Simulation summary

r2SCAN gives ZnSnAsSb (Cc, no. 9) a formation energy of -0.17 eV per atom.